intermetallic Ti2W5 (C2/m) by MACE-MPA-0 (machine-learned potential) → frequency of the lowest Γ-point optical mode (negative values denote imaginary frequencies) 110.8 cm⁻¹